First-principles data

| Crystal | Space group | Method | Remark | Result |
|---|---|---|---|---|
| Co<sub>4</sub>RhNb | F-43m | PBEsol+DMFT | - | largest paramagnetic-state d-shell local moment at long times 0.634 Bohr magnetons; largest equal-time local magnetic moment of any d shell 1.749 Bohr magnetons; ratio of the quasiparticle effective mass to the band mass 1.879 |
| Ag<sub>2</sub>GeMoN<sub>4</sub> | I-4 | PBEsol+DMFT | - | largest paramagnetic-state d-shell local moment at long times 0.086 Bohr magnetons; largest equal-time local magnetic moment of any d shell 1.656 Bohr magnetons |
| GaInTiY | F-43m | PBEsol+DMFT | not the ground state | largest paramagnetic-state d-shell local moment at long times 0.998 Bohr magnetons; largest equal-time local magnetic moment of any d shell 1.861 Bohr magnetons; ratio of the quasiparticle effective mass to the band mass 1.861 |
| ruthenium disulphide (RuS<sub>2</sub>) | P4<sub>2</sub>/mnm | PBEsol+DMFT | - | largest paramagnetic-state d-shell local moment at long times 0.060 Bohr magnetons; largest equal-time local magnetic moment of any d shell 1.472 Bohr magnetons; ratio of the quasiparticle effective mass to the band mass 1.081 |
| NbSn3S7Se | P3m1 | PBEsol+DMFT | - | largest paramagnetic-state d-shell local moment at long times 0.285 Bohr magnetons; largest equal-time local magnetic moment of any d shell 1.696 Bohr magnetons; ratio of the quasiparticle effective mass to the band mass 1.209 |
| PtPdCl<sub>6</sub> | R-3 | PBEsol+DMFT | - | largest paramagnetic-state d-shell local moment at long times 1.090 Bohr magnetons; largest equal-time local magnetic moment of any d shell 1.349 Bohr magnetons |
| IrTiGe | F-43m | PBEsol+DMFT | - | largest paramagnetic-state d-shell local moment at long times 0.266 Bohr magnetons; largest equal-time local magnetic moment of any d shell 1.562 Bohr magnetons; ratio of the quasiparticle effective mass to the band mass 1.133 |
| PbMnSc | P6<sub>3</sub>/mmc | PBEsol+DMFT | - | largest paramagnetic-state d-shell local moment at long times 3.463 Bohr magnetons; largest equal-time local magnetic moment of any d shell 3.608 Bohr magnetons |
| Co<sub>4</sub>YMg | F-43m | PBEsol+DMFT | - | largest paramagnetic-state d-shell local moment at long times 0.521 Bohr magnetons; largest equal-time local magnetic moment of any d shell 1.501 Bohr magnetons; ratio of the quasiparticle effective mass to the band mass 1.932 |
| CuMnSrP<sub>2</sub> | I-4m2 | PBEsol+DMFT | not the ground state | largest paramagnetic-state d-shell local moment at long times 2.666 Bohr magnetons; largest equal-time local magnetic moment of any d shell 3.044 Bohr magnetons |
| CsCl-type cobalt monosilicide | - | PBEsol+DMFT | - | largest paramagnetic-state d-shell local moment at long times 0.262 Bohr magnetons; largest equal-time local magnetic moment of any d shell 1.314 Bohr magnetons; ratio of the quasiparticle effective mass to the band mass 1.443 |
| nickel monoboride (NiB) | Pnma | PBEsol+DMFT | - | largest paramagnetic-state d-shell local moment at long times 0.039 Bohr magnetons; largest equal-time local magnetic moment of any d shell 1.055 Bohr magnetons; ratio of the quasiparticle effective mass to the band mass 1.188 |